Calculated properties

low-density a-InGaZnO<sub>4</sub> model with ρ = 5.24 g·cm⁻³, O atom (bonded to 1 In, 1 Ga and 1 Zn; 2.71 Å from the defect) at an O vacancy (charge 0; the missing O was bonded to 1 In, 1 Ga and 1 Zn; nearest metals Zn at 1.6 Å, Ga at 1.8 Å, In at 2.5 Å, Zn at 2.6 Å and In at 3.1 Å) by r²SCAN (remark: not checked against measurements; a learned potential made the glass; with the core hole its sign may differ) => initial-state O 1s binding-energy shift (relative to its element's mean in the defect-free film) -0.06 eV, initial-state O 1s binding-energy shift (relative to the same atom without the defect) -0.03 eV